Relaxed structures from a DFT study of these cases:
- an O vacancy with added 2 H near the interface of Si4O5N2 on Si(001)
- an O vacancy near the interface of Si4O5N2 on Si(001)

They can include metastable forms and reference structures, such as a clean host or a free molecule. Learned potentials proposed many of the starting structures, and made any amorphous part.

A periodic cell (H8N22O53Si154, charge +4), relaxed in r2SCAN:
237
Lattice="11.5491 0 0 0 11.5491 0 -0.5436 -0.5228 28.8671" pbc="T T T"
O 10.919 7.325 0.159
O 0.403 11.362 0.329
O 3.31 11.341 0.364
Si 9.298 3.859 0.54
Si 10.304 11.444 0.487
Si 2.184 3.566 0.648
O 5.155 6.035 0.598
Si 4.584 7.552 0.643
Si 4.957 11.287 0.622
Si 5.183 3.288 0.812
Si 9.476 7.466 1
Si 2.283 7.592 1.01
Si 1.847 11.364 1.137
Si 9.561 1.812 1.816
O 5.589 8.103 1.806
Si 5.481 5.248 2.036
Si 1.799 5.535 2.044
Si 9.544 9.596 1.966
Si 5.5 1.484 2.161
Si 9.4 5.527 2.22
Si 1.833 1.849 2.264
Si 5.548 9.672 2.306
Si 1.815 9.41 2.396
Si 7.598 1.732 3.275
Si 11.347 1.871 3.418
Si 7.409 5.601 3.408
Si 11.409 5.561 3.43
Si 7.625 9.667 3.408
Si 3.657 5.55 3.507
Si 11.329 9.478 3.513
Si 3.703 1.729 3.638
Si 3.684 9.563 3.743
Si 7.506 3.662 4.747
Si 7.511 7.611 4.704
Si 7.595 -0.056 4.837
Si 11.368 7.507 4.815
Si 11.368 11.455 4.801
Si 3.706 3.691 4.938
Si 11.381 3.716 4.878
Si 3.712 7.503 4.885
Si 3.656 11.439 5.066
Si 9.415 7.541 6.133
Si 9.482 -0.096 6.208
Si 1.752 3.687 6.246
Si 5.656 3.676 6.226
Si 9.421 3.707 6.173
Si 1.743 7.541 6.187
Si 5.656 7.559 6.185
Si 5.671 11.434 6.233
Si 1.672 -0.106 6.261
Si 9.433 5.638 7.54
Si 1.73 9.478 7.541
Si 9.459 9.482 7.511
Si 1.738 1.786 7.622
Si 5.635 1.774 7.605
Si 9.466 1.802 7.58
Si 1.755 5.634 7.584
Si 5.65 5.633 7.559
Si 5.631 9.484 7.555
Si 3.691 1.758 8.93
Si 7.55 1.763 8.947
Si 3.706 5.644 8.926
Si 7.546 5.641 8.945
Si 11.362 5.641 8.927
Si 3.666 9.498 8.877
Si 7.551 9.492 8.909
Si 11.367 9.49 8.903
Si 11.374 1.783 8.961
Si -0.157 -0.158 10.308
Si 3.675 -0.164 10.287
Si 7.541 -0.157 10.316
Si -0.161 3.702 10.29
Si 3.695 3.683 10.264
Si 7.534 3.691 10.268
Si -0.158 7.592 10.271
Si 3.669 7.605 10.267
Si 7.546 7.586 10.278
Si 1.78 3.666 11.634
Si 5.617 3.688 11.626
Si 9.449 3.651 11.613
Si 9.477 7.615 11.63
Si 5.601 7.658 11.613
Si 1.774 -0.167 11.687
Si 5.584 -0.161 11.66
Si 9.471 -0.153 11.677
Si 1.751 7.573 11.669
Si 9.494 5.621 12.837
Si 5.556 5.691 12.847
Si 5.589 1.758 13.011
Si 9.451 1.762 13.045
Si 1.769 5.592 12.959
Si 1.761 1.759 13.051
Si 1.801 9.481 13.096
Si 5.634 9.525 13.106
Si 9.463 9.503 13.079
Si 7.534 5.768 14.049
Si -0.2 5.456 14.246
Si 3.709 5.657 14.305
Si -0.178 1.738 14.427
Si 7.502 1.713 14.398
Si 3.695 1.818 14.421
Si -0.16 9.449 14.438
Si 3.727 9.446 14.511
Si 7.575 9.615 14.523
Si 7.348 3.847 15.291
Si -0.105 7.375 15.537
Si 7.544 7.543 15.596
Si -0.22 -0.168 15.846
Si 3.781 -0.11 15.776
Si -0.25 3.628 15.827
Si 3.636 3.793 15.752
Si 3.761 7.464 15.853
Si 7.63 -0.034 16.09
Si 9.083 3.855 16.759
Si 5.647 4.435 16.802
Si 9.506 7.073 16.77
Si 1.783 0.206 16.936
Si 1.724 6.839 16.892
Si 5.79 6.788 16.948
H 1.78 1.702 17.044
Si 1.72 4.347 17.06
Si 5.575 -0.062 17.324
N 9.289 5.428 17.424
Si 9.686 0.067 17.614
O 8.373 2.724 17.821
O 1.461 7.791 18.244
O 5.301 10.096 18.233
O 6.083 3.932 18.345
N 5.646 1.323 18.447
N 9.806 7.638 18.422
O 6.252 6.981 18.519
Si 6.925 2.573 18.605
O 1.951 3.694 18.567
O 9.64 10.273 18.588
Si 9.691 6.003 18.958
H 0.362 9.814 19.079
Si 1.857 0.043 19.247
Si 9.358 8.904 19.422
O 11.119 5.427 19.476
Si 4.422 9.961 19.606
N 3.515 -0.106 19.655
Si 1.875 8.209 19.715
Si 4.53 1.326 19.804
Si 10.752 1.378 19.82
O 3.408 8.686 19.762
N 0.956 1.456 19.912
Si 7.106 7.063 19.892
N 1.012 9.95 19.869
Si 1.892 3.034 20.044
N 7.772 8.688 19.99
O 7.419 2.286 20.112
N 8.47 5.952 20.128
N 3.437 2.486 20.585
O 1.357 7.04 20.728
O 10.093 2.466 20.836
O 10.318 9.008 20.828
O 5.44 9.806 20.846
O 7.682 -0.294 20.875
O 10.447 -0.029 20.917
Si 0.4 5.644 20.857
H 9.458 -0.205 20.963
O 1.278 4.245 21.007
H 6.121 6.872 20.955
Si 7.037 9.75 21.099
Si -0.145 10.131 21.233
N 5.367 1.152 21.343
Si 7.044 1.2 21.265
Si 8.987 5.665 21.742
N 10.72 5.866 22.044
H 2.919 0.485 22.113
Si 3.873 1.594 22.101
O 8.598 4.163 22.192
Si 9.246 2.698 22.253
O 8.006 1.66 22.475
O 8.079 6.713 22.561
O 7.358 9.28 22.614
O 0.651 10.426 22.573
Si 7.227 7.829 23.349
O 5.637 7.473 23.367
O 10.207 2.481 23.516
O 3.954 2.059 23.652
Si 10.942 6.172 23.737
H 1.179 4.68 23.78
O 10.783 7.768 24.041
Si 1.043 10.916 24.166
N 0.851 5.48 24.308
O 3.225 8.121 24.326
O 2.535 -0.048 24.38
H 7.055 4.392 24.353
O 0.04 0.562 24.523
O 9.624 5.548 24.464
Si 4.703 7.543 24.692
Si 3.598 1.064 24.937
Si 10.503 1.697 24.906
N 7.833 7.767 24.942
N 0.871 9.495 25.072
N 7.093 4.972 25.18
Si 8.369 6.097 25.339
Si 10.891 8.773 25.324
O 4.932 0.301 25.431
O 4.591 6.059 25.375
O 9.792 9.948 25.403
Si 2.193 8.521 25.53
O 9.226 0.952 25.564
N 5.372 8.654 25.826
O 11.056 2.793 25.94
Si 1.341 5.571 25.966
N 7.282 10.579 26.034
O 3.023 1.97 26.142
Si 7.055 8.856 26.056
Si 5.717 5.175 26.175
O 1.796 7.103 26.206
Si 8.911 11.05 26.225
O 2.466 4.492 26.402
O 2.939 9.416 26.642
Si 5.947 -0.052 26.664
O 10.873 7.931 26.696
N 5.085 3.698 26.799
Si 3.395 3.311 27.012
N -0.007 5.271 27.006
N 8.859 6.172 26.96
Si 4.434 9.135 27.167
O 6.509 1.326 27.31
Si -0.401 3.625 27.323
O 6.278 6.065 27.425
Si 10.452 6.532 27.422
O 7.446 8.407 27.573
O 9.262 -0.495 27.815
Si 6.072 2.777 27.922
N 5.09 10.569 27.885
Si 7.614 6.817 27.959
O 0.698 2.849 28.212
O 9.849 3.562 28.248
O 4.343 7.922 28.215
O 7.397 3.492 28.513
H 1.212 7.314 28.526
N 3.176 2.996 28.735

A periodic cell (H8N22O53Si154, charge +2), relaxed in r2SCAN:
237
Lattice="11.5491 0 0 0 11.5491 0 -0.5436 -0.5228 28.8671" pbc="T T T"
O 10.908 7.312 0.169
O 3.299 11.327 0.317
O 0.393 11.354 0.293
Si 10.3 11.426 0.496
Si 2.18 3.557 0.641
Si 9.293 3.849 0.567
O 5.144 6.031 0.583
Si 4.564 7.542 0.646
Si 4.94 11.261 0.626
Si 5.187 3.288 0.827
Si 9.464 7.457 1.014
Si 2.265 7.591 1.012
Si 1.842 11.353 1.116
Si 9.554 1.795 1.809
O 5.555 8.08 1.824
Si 5.465 5.244 2.029
Si 1.782 5.527 2.012
Si 9.545 9.591 1.961
Si 5.479 1.463 2.136
Si 1.828 1.83 2.226
Si 9.375 5.52 2.229
Si 5.53 9.668 2.281
Si 1.811 9.426 2.375
Si 7.577 1.726 3.262
Si 11.347 1.863 3.409
Si 7.382 5.609 3.412
Si 11.399 5.562 3.426
Si 7.61 9.659 3.388
Si 3.639 5.563 3.496
Si 11.333 9.46 3.512
Si 3.687 1.731 3.626
Si 3.683 9.569 3.733
Si 7.488 3.656 4.733
Si 7.491 7.614 4.699
Si 7.575 -0.061 4.817
Si 11.349 7.503 4.81
Si 11.357 11.452 4.781
Si 3.691 3.693 4.911
Si 11.373 3.707 4.859
Si 3.69 7.515 4.867
Si 3.633 11.451 5.045
Si 9.399 7.536 6.132
Si 9.47 -0.102 6.189
Si 1.741 3.688 6.236
Si 5.634 3.679 6.216
Si 9.407 3.706 6.16
Si 1.73 7.538 6.184
Si 5.632 7.56 6.178
Si 5.648 11.432 6.217
Si 1.662 -0.111 6.251
Si 9.411 5.635 7.538
Si 1.704 9.478 7.533
Si 5.608 9.486 7.545
Si 9.437 9.482 7.505
Si 1.72 1.784 7.61
Si 5.617 1.771 7.591
Si 9.447 1.797 7.567
Si 1.74 5.634 7.579
Si 5.639 5.637 7.553
Si 3.674 1.757 8.923
Si 7.529 1.763 8.938
Si 3.691 5.645 8.924
Si 7.526 5.638 8.947
Si 11.347 5.638 8.923
Si 3.644 9.499 8.871
Si 7.53 9.494 8.902
Si 11.351 9.489 8.898
Si 11.358 1.784 8.953
Si -0.181 -0.158 10.305
Si 3.654 -0.168 10.285
Si 7.517 -0.158 10.313
Si -0.18 3.701 10.287
Si 3.684 3.683 10.26
Si 7.513 3.687 10.269
Si -0.181 7.594 10.271
Si 3.648 7.612 10.271
Si 7.524 7.593 10.278
Si 1.768 3.675 11.625
Si 5.598 3.685 11.634
Si 9.429 3.653 11.606
Si 9.456 7.617 11.626
Si 5.582 7.659 11.618
Si 1.754 -0.168 11.684
Si 5.564 -0.164 11.664
Si 9.449 -0.152 11.673
Si 1.726 7.579 11.672
Si 9.469 5.623 12.83
Si 5.538 5.692 12.856
Si 5.562 1.75 13.021
Si 1.758 1.767 13.036
Si 9.431 1.765 13.038
Si 1.754 5.597 12.962
Si 1.775 9.488 13.111
Si 5.604 9.526 13.12
Si 9.44 9.506 13.077
Si 7.519 5.761 14.051
Si -0.227 5.467 14.231
Si 3.692 5.671 14.312
Si 7.489 1.713 14.392
Si -0.181 1.766 14.391
Si 3.67 1.816 14.435
Si -0.196 9.462 14.451
Si 3.699 9.45 14.532
Si 7.561 9.598 14.524
Si 7.321 3.841 15.295
Si -0.136 7.376 15.54
Si 7.523 7.529 15.609
Si -0.224 -0.108 15.831
Si 3.744 -0.106 15.805
Si -0.274 3.635 15.807
Si 3.612 3.802 15.751
Si 3.733 7.469 15.879
Si 7.605 -0.04 16.073
Si 9.06 3.826 16.753
Si 5.623 4.434 16.805
Si 9.48 7.03 16.777
Si 1.685 6.87 16.918
Si 1.749 0.186 17.004
Si 1.683 4.374 17.023
Si 5.77 6.787 16.96
H 1.76 1.67 17.195
Si 5.573 -0.069 17.319
N 9.28 5.388 17.436
Si 9.68 0.212 17.585
O 8.359 2.692 17.831
H 10.485 9.599 17.803
O 1.364 7.808 18.246
O 5.364 10.076 18.213
O 6.073 3.928 18.344
N 5.639 1.312 18.442
N 9.816 7.585 18.436
O 9.87 10.094 18.379
O 1.89 3.661 18.522
O 6.276 6.973 18.523
Si 6.902 2.565 18.617
Si 9.705 5.949 18.966
Si 1.864 -0.21 19.297
O 11.129 5.383 19.491
Si 9.434 8.802 19.521
N 3.55 -0.168 19.62
O 3.433 8.608 19.578
Si 4.447 9.88 19.559
Si 1.833 8.292 19.705
Si 4.517 1.274 19.788
Si 10.635 1.204 19.888
Si 7.136 7.058 19.89
N 0.966 1.428 20.029
Si 1.94 3.103 20.014
N 7.819 8.692 19.98
O 7.361 2.306 20.136
N 8.485 5.931 20.14
N 1.185 9.906 20.06
N 3.443 2.486 20.547
O 1.368 7.047 20.7
O 7.551 -0.297 20.795
O 10.562 -0.127 20.798
O 10.034 2.377 20.835
O 10.401 8.927 20.841
O 5.432 9.671 20.817
Si 0.424 5.678 20.856
H 1.03 1.239 21.044
O 1.328 4.273 21
H 6.155 6.892 20.958
Si 7.031 9.742 21.084
Si -0.085 10.132 21.206
N 5.32 1.119 21.346
Si 7.003 1.172 21.26
Si 9.002 5.635 21.759
N 10.737 5.856 22.048
H 2.817 0.56 22.084
Si 3.852 1.606 22.088
O 8.623 4.126 22.193
Si 9.208 2.631 22.262
O 7.937 1.637 22.489
O 8.079 6.688 22.557
O 7.362 9.26 22.593
O 0.549 10.46 22.653
Si 7.229 7.815 23.342
O 5.638 7.46 23.361
O 10.191 2.401 23.505
O 3.938 2.051 23.64
Si 10.95 6.164 23.747
H 1.159 4.645 23.807
O 10.793 7.754 24.063
Si 1.017 10.914 24.194
N 0.856 5.467 24.315
O 3.225 8.104 24.322
O 2.529 -0.056 24.36
H 7.073 4.362 24.36
O 9.621 5.534 24.448
O 0.074 0.585 24.642
Si 4.703 7.526 24.69
Si 3.587 1.051 24.936
Si 10.483 1.685 24.94
N 7.835 7.754 24.933
N 0.873 9.489 25.101
N 7.098 4.959 25.174
Si 8.373 6.085 25.339
Si 10.895 8.767 25.343
O 4.926 0.291 25.417
O 4.597 6.038 25.361
O 9.79 9.937 25.411
Si 2.198 8.514 25.533
O 9.202 0.935 25.577
N 5.372 8.632 25.822
O 10.975 2.836 25.942
Si 1.346 5.562 25.978
Si 7.052 8.842 26.05
N 7.271 10.563 26.02
O 3.019 1.968 26.13
Si 5.72 5.155 26.173
O 1.801 7.094 26.202
Si 8.897 11.03 26.238
O 2.474 4.483 26.392
O 2.953 9.406 26.634
Si 5.935 -0.068 26.663
O 10.873 7.927 26.714
N 5.089 3.681 26.793
Si 3.396 3.301 27.023
N -0.001 5.272 27.014
N 8.866 6.163 26.955
Si 4.442 9.118 27.173
O 6.495 1.313 27.3
Si -0.405 3.63 27.343
O 6.285 6.055 27.411
Si 10.454 6.527 27.437
O 7.452 8.392 27.562
O 9.233 11.03 27.823
Si 6.075 2.765 27.933
N 5.093 10.553 27.878
Si 7.618 6.804 27.962
O 0.722 2.833 28.17
O 4.349 7.899 28.209
O 9.882 3.594 28.315
O 7.425 3.467 28.478
H 1.205 7.317 28.523
N 3.181 2.991 28.73

A periodic cell (H8N22O53Si154, charge +2), relaxed in r2SCAN:
237
Lattice="11.5491 0 0 0 11.5491 0 -0.5436 -0.5228 28.8671" pbc="T T T"
O 10.915 7.305 0.163
O 3.305 11.327 0.321
O 0.402 11.356 0.296
Si 10.308 11.426 0.498
Si 9.3 3.843 0.554
O 5.149 6.031 0.586
Si 4.57 7.542 0.65
Si 4.946 11.262 0.63
Si 2.183 3.562 0.662
Si 5.184 3.287 0.834
Si 9.474 7.456 1.014
Si 2.271 7.59 1.016
Si 1.849 11.355 1.121
Si 9.562 1.795 1.809
O 5.562 8.08 1.826
Si 5.472 5.244 2.032
Si 1.791 5.53 2.026
Si 9.556 9.589 1.962
Si 5.483 1.463 2.142
Si 1.836 1.829 2.237
Si 9.392 5.514 2.221
Si 5.538 9.668 2.284
Si 1.819 9.426 2.378
Si 7.584 1.725 3.264
Si 11.352 1.862 3.413
Si 7.397 5.604 3.407
Si 11.407 5.562 3.432
Si 7.619 9.657 3.389
Si 3.651 5.565 3.504
Si 11.341 9.46 3.515
Si 3.695 1.729 3.636
Si 3.691 9.569 3.736
Si 7.496 3.655 4.735
Si 7.502 7.61 4.698
Si 7.583 -0.062 4.819
Si 11.357 7.503 4.814
Si 11.363 11.451 4.785
Si 3.7 3.693 4.917
Si 11.38 3.706 4.863
Si 3.699 7.516 4.872
Si 3.641 11.449 5.052
Si 9.408 7.536 6.134
Si 9.478 -0.104 6.192
Si 1.748 3.688 6.241
Si 5.643 3.679 6.22
Si 9.415 3.705 6.163
Si 1.737 7.537 6.188
Si 5.643 7.559 6.18
Si 5.657 11.43 6.222
Si 1.668 -0.112 6.256
Si 9.42 5.634 7.539
Si 1.71 9.477 7.538
Si 5.618 9.483 7.55
Si 9.445 9.481 7.508
Si 1.726 1.784 7.615
Si 5.625 1.771 7.595
Si 9.455 1.796 7.569
Si 1.746 5.634 7.584
Si 5.647 5.637 7.557
Si 3.68 1.757 8.927
Si 7.538 1.763 8.941
Si 3.698 5.645 8.928
Si 7.536 5.638 8.948
Si 11.353 5.638 8.928
Si 3.651 9.498 8.873
Si 7.539 9.493 8.906
Si 11.357 9.488 8.903
Si 11.365 1.783 8.957
Si -0.175 -0.158 10.31
Si 3.661 -0.169 10.288
Si 7.527 -0.158 10.316
Si -0.175 3.7 10.292
Si 3.69 3.683 10.264
Si 7.523 3.688 10.27
Si -0.175 7.594 10.276
Si 3.655 7.612 10.275
Si 7.535 7.59 10.281
Si 1.772 3.673 11.631
Si 5.609 3.685 11.631
Si 9.435 3.653 11.613
Si 9.464 7.618 11.634
Si 5.593 7.658 11.616
Si 1.76 -0.168 11.689
Si 5.572 -0.165 11.663
Si 9.456 -0.151 11.681
Si 1.731 7.579 11.678
Si 9.479 5.623 12.838
Si 5.546 5.691 12.853
Si 1.762 1.765 13.045
Si 5.574 1.751 13.016
Si 9.435 1.767 13.046
Si 1.758 5.596 12.968
Si 1.778 9.489 13.116
Si 5.621 9.524 13.116
Si 9.445 9.508 13.087
Si 7.524 5.763 14.051
Si -0.22 5.465 14.246
Si 3.701 5.658 14.309
Si 7.49 1.71 14.399
Si -0.18 1.766 14.401
Si 3.686 1.813 14.427
Si 3.715 9.444 14.518
Si -0.192 9.473 14.464
Si 7.567 9.613 14.537
Si 7.327 3.842 15.293
Si -0.134 7.382 15.55
Si 7.522 7.535 15.607
Si 3.772 -0.116 15.784
Si -0.262 3.632 15.827
Si 3.622 3.792 15.754
Si -0.24 -0.1 15.853
Si 3.742 7.464 15.864
Si 7.621 -0.027 16.104
Si 9.065 3.828 16.751
Si 5.63 4.431 16.805
Si 9.474 7.024 16.774
Si 1.777 0.203 16.948
Si 1.701 6.837 16.893
Si 5.77 6.782 16.957
H 1.81 1.696 17.084
Si 1.706 4.354 17.053
Si 5.569 -0.065 17.336
N 9.27 5.392 17.439
Si 9.684 0.292 17.637
H 10.101 9.563 17.627
O 8.358 2.697 17.826
O 5.315 10.09 18.246
O 6.08 3.932 18.347
O 1.419 7.772 18.254
N 9.794 7.597 18.443
O 9.806 10.101 18.387
N 5.628 1.32 18.457
O 6.255 6.977 18.527
Si 6.904 2.566 18.62
O 1.948 3.725 18.567
Si 9.685 5.954 18.97
H 0.402 9.787 19.109
Si 1.859 0.02 19.257
O 11.114 5.395 19.487
Si 9.383 8.806 19.527
Si 4.419 9.928 19.606
N 3.517 -0.133 19.662
Si 1.875 8.189 19.718
O 3.419 8.638 19.714
Si 4.516 1.31 19.817
Si 10.764 1.263 19.937
N 0.963 1.461 19.87
Si 7.104 7.048 19.901
N 1.058 9.906 19.891
Si 1.877 3.023 20.024
N 7.78 8.683 20.007
O 7.381 2.305 20.132
N 8.466 5.933 20.142
N 3.421 2.481 20.573
O 1.369 7.004 20.725
O 7.55 -0.298 20.802
O 10.552 -0.094 20.813
O 10.075 2.42 20.843
O 10.377 8.957 20.837
Si 0.4 5.621 20.867
O 5.41 9.716 20.857
O 1.268 4.218 21.012
H 6.12 6.866 20.965
Si 7.012 9.754 21.107
Si -0.138 10.167 21.236
Si 7.016 1.18 21.262
N 5.334 1.152 21.361
Si 8.983 5.635 21.761
N 10.717 5.852 22.049
H 2.866 0.511 22.111
Si 3.842 1.602 22.105
O 8.602 4.128 22.192
Si 9.226 2.646 22.256
O 7.971 1.631 22.48
O 8.069 6.698 22.556
O 7.354 9.269 22.613
O 0.663 10.389 22.595
O 5.634 7.459 23.366
Si 7.223 7.819 23.352
O 10.187 2.445 23.522
O 3.928 2.06 23.656
Si 10.94 6.159 23.745
H 1.126 4.621 23.807
O 10.789 7.752 24.053
Si 1.044 10.897 24.172
N 0.846 5.457 24.306
O 3.225 8.104 24.323
O 2.537 -0.062 24.384
H 7.068 4.356 24.369
O 0.045 0.548 24.534
O 9.611 5.535 24.451
Si 4.702 7.527 24.697
Si 3.593 1.056 24.946
Si 10.5 1.674 24.918
N 7.831 7.754 24.94
N 0.872 9.482 25.087
N 7.09 4.959 25.178
Si 8.365 6.084 25.345
Si 10.894 8.759 25.338
O 4.936 0.298 25.421
O 4.592 6.041 25.371
O 9.79 9.93 25.412
Si 2.195 8.504 25.534
O 9.225 0.93 25.576
N 5.371 8.637 25.825
O 11.048 2.785 25.939
Si 1.339 5.55 25.97
N 7.276 10.566 26.027
O 3.02 1.959 26.15
Si 7.051 8.845 26.057
Si 5.715 5.155 26.18
O 1.794 7.082 26.193
Si 8.905 11.029 26.24
O 2.468 4.473 26.391
O 2.945 9.395 26.639
Si 5.941 -0.063 26.669
O 10.876 7.912 26.703
N 5.085 3.682 26.801
Si 3.393 3.299 27.032
N -0.009 5.253 27.005
N 8.862 6.161 26.958
Si 4.439 9.121 27.176
O 6.502 1.317 27.308
Si -0.398 3.607 27.334
O 6.284 6.057 27.415
Si 10.454 6.514 27.432
O 7.451 8.393 27.568
O 9.244 11.028 27.824
Si 6.07 2.765 27.942
N 5.092 10.556 27.879
Si 7.617 6.805 27.968
O 0.711 2.834 28.203
O 4.353 7.902 28.214
O 9.853 3.553 28.256
O 7.408 3.478 28.501
H 1.209 7.308 28.525
N 3.178 2.996 28.739

A periodic cell (H8N22O53Si154, charge +2), relaxed in r2SCAN:
237
Lattice="11.5491 0 0 0 11.5491 0 -0.5436 -0.5228 28.8671" pbc="T T T"
O 10.917 7.3 0.16
O 3.308 11.321 0.323
O 0.405 11.35 0.297
Si 9.301 3.836 0.549
Si 10.312 11.416 0.501
O 5.151 6.025 0.586
Si 4.573 7.536 0.649
Si 4.948 11.255 0.63
Si 2.187 3.561 0.675
Si 5.184 3.281 0.836
Si 9.477 7.45 1.012
Si 2.275 7.585 1.015
Si 1.852 11.35 1.122
Si 9.567 1.788 1.806
O 5.567 8.073 1.825
Si 5.478 5.239 2.031
Si 1.798 5.528 2.032
Si 9.561 9.581 1.964
Si 5.488 1.456 2.141
Si 1.842 1.822 2.241
Si 9.4 5.507 2.216
Si 5.544 9.661 2.282
Si 1.824 9.42 2.377
Si 7.591 1.717 3.26
Si 11.356 1.854 3.412
Si 7.405 5.597 3.403
Si 11.412 5.556 3.432
Si 7.624 9.649 3.388
Si 3.66 5.56 3.506
Si 11.347 9.452 3.515
Si 3.702 1.72 3.636
Si 3.697 9.561 3.735
Si 7.505 3.647 4.728
Si 7.509 7.602 4.695
Si 7.591 -0.069 4.816
Si 11.363 7.495 4.813
Si 11.371 11.444 4.783
Si 3.708 3.685 4.914
Si 11.386 3.699 4.859
Si 3.707 7.51 4.873
Si 3.649 11.44 5.052
Si 9.414 7.528 6.132
Si 9.485 -0.111 6.189
Si 1.755 3.679 6.234
Si 5.654 3.67 6.212
Si 9.421 3.697 6.158
Si 1.745 7.529 6.186
Si 5.652 7.55 6.178
Si 5.667 11.422 6.218
Si 1.676 11.429 6.254
Si 5.657 5.624 7.55
Si 9.428 5.625 7.535
Si 1.72 9.469 7.536
Si 5.63 9.476 7.545
Si 9.454 9.473 7.504
Si 1.735 1.778 7.609
Si 5.636 1.764 7.588
Si 9.464 1.789 7.564
Si 1.754 5.623 7.578
Si 3.692 1.752 8.916
Si 7.548 1.756 8.936
Si 3.708 5.629 8.917
Si 7.544 5.627 8.943
Si 11.361 5.627 8.922
Si 3.663 9.49 8.869
Si 7.549 9.485 8.902
Si 11.366 9.479 8.899
Si 11.374 1.776 8.951
Si -0.164 -0.165 10.303
Si 3.673 -0.169 10.276
Si 7.537 -0.164 10.309
Si -0.166 3.69 10.29
Si 3.698 3.673 10.262
Si 7.534 3.678 10.267
Si -0.165 7.582 10.268
Si 3.673 7.593 10.258
Si 7.545 7.579 10.273
Si 9.444 3.641 11.613
Si 1.779 3.657 11.63
Si 5.618 3.679 11.627
Si 5.604 7.646 11.608
Si 9.472 7.606 11.625
Si 1.774 -0.172 11.675
Si 5.581 -0.165 11.652
Si 9.467 -0.161 11.673
Si 1.753 7.564 11.653
Si 9.492 5.611 12.836
Si 5.568 5.683 12.854
Si 5.582 1.749 13.011
Si 1.759 1.751 13.05
Si 9.445 1.753 13.047
Si 1.778 5.589 12.953
Si 1.804 9.472 13.078
Si 5.622 9.518 13.095
Si 9.457 9.496 13.072
Si 7.546 5.76 14.064
Si -0.197 5.47 14.233
Si 3.717 5.661 14.3
Si -0.183 1.715 14.421
Si 7.496 1.69 14.396
Si 3.692 1.807 14.421
Si -0.153 9.439 14.409
Si 3.722 9.444 14.505
Si 7.559 9.603 14.502
Si 7.345 3.822 15.302
Si -0.108 7.384 15.535
Si 7.547 7.549 15.603
Si 3.639 3.791 15.74
Si -0.22 -0.2 15.831
Si 3.759 -0.117 15.783
Si -0.193 3.625 15.8
Si 3.76 7.468 15.855
Si 7.601 -0.063 16.079
Si 9.161 3.959 16.658
Si 5.643 4.451 16.784
Si 9.512 7.134 16.792
Si 1.764 0.205 16.949
Si 5.792 6.802 16.95
Si 1.72 6.851 16.888
H 1.759 1.702 17.032
Si 1.743 4.373 17.057
Si 5.549 -0.076 17.331
N 9.299 5.468 17.416
Si 9.66 -0.016 17.551
O 8.388 2.751 17.902
O 1.428 7.779 18.243
H 9.052 2.112 18.31
O 6.1 3.955 18.338
O 5.291 10.098 18.259
N 5.59 1.325 18.461
O 6.258 6.973 18.521
N 9.794 7.654 18.453
O 1.983 3.735 18.563
O 9.623 10.249 18.57
Si 6.812 2.565 18.669
Si 9.691 6.018 18.967
H 0.347 9.819 19.093
Si 1.839 0.033 19.262
O 11.113 5.424 19.473
Si 9.357 8.924 19.474
Si 4.4 9.935 19.625
N 3.496 -0.126 19.681
Si 1.84 8.22 19.712
O 3.388 8.659 19.73
Si 4.49 1.305 19.842
N 0.983 1.495 19.886
Si 7.107 7.056 19.902
N 1.018 9.935 19.867
Si 10.787 1.326 19.995
Si 1.893 3.05 20.029
N 7.763 8.677 20.018
O 7.386 2.278 20.13
N 8.463 5.928 20.127
N 3.432 2.506 20.589
O 1.341 7.038 20.724
O 7.538 -0.304 20.834
O 10.338 9.005 20.836
O 10.577 -0.013 20.887
O 10.093 2.492 20.894
Si 0.39 5.646 20.859
H 6.111 6.838 20.95
O 5.394 9.727 20.87
O 1.275 4.251 20.999
Si 7.001 9.741 21.114
Si -0.17 10.19 21.237
Si 7.013 1.165 21.291
N 5.329 1.162 21.375
Si 8.974 5.646 21.75
N 10.707 5.847 22.045
H 2.859 0.54 22.123
Si 3.841 1.624 22.125
O 8.566 4.152 22.212
Si 9.214 2.682 22.293
O 7.967 1.651 22.492
O 8.07 6.714 22.546
O 7.327 9.275 22.631
O 0.673 10.374 22.585
O 5.629 7.442 23.37
Si 7.215 7.819 23.354
O 10.163 2.478 23.563
O 3.931 2.071 23.678
Si 10.933 6.155 23.742
H 1.113 4.612 23.806
O 10.788 7.748 24.052
Si 1.038 10.892 24.156
N 0.84 5.451 24.303
O 3.222 8.1 24.323
O 2.529 -0.057 24.384
H 7.056 4.366 24.361
O 0.031 0.543 24.505
O 9.606 5.534 24.452
Si 4.698 7.521 24.699
Si 10.502 1.67 24.931
N 7.827 7.75 24.942
Si 3.586 1.053 24.957
N 0.869 9.482 25.085
N 7.085 4.956 25.18
Si 8.36 6.081 25.345
Si 10.892 8.756 25.335
O 4.93 0.292 25.424
O 4.585 6.037 25.379
O 9.787 9.925 25.412
Si 2.19 8.502 25.531
O 9.231 0.926 25.596
N 5.368 8.634 25.824
O -0.47 2.763 25.953
Si 1.335 5.544 25.966
N 7.275 10.563 26.028
Si 7.048 8.841 26.057
O 3.015 1.95 26.164
Si 5.711 5.152 26.184
O 1.788 7.078 26.188
Si 8.904 11.021 26.245
O 2.463 4.467 26.392
O 2.941 9.389 26.64
Si 5.939 -0.068 26.669
O 10.874 7.908 26.702
N 5.081 3.678 26.804
Si 3.39 3.297 27.038
N -0.012 5.248 27.003
N 8.859 6.157 26.959
Si 4.436 9.116 27.175
O 6.5 1.313 27.309
Si -0.394 3.601 27.339
O 6.282 6.051 27.419
Si 10.452 6.51 27.429
O 7.447 8.389 27.569
O 9.241 11.01 27.83
Si 6.067 2.76 27.943
N 5.091 10.55 27.879
Si 7.616 6.801 27.969
O 0.705 2.837 28.227
O 9.841 3.539 28.239
O 4.352 7.898 28.214
O 7.402 3.473 28.509
H 1.213 7.298 28.524
N 3.177 2.995 28.746
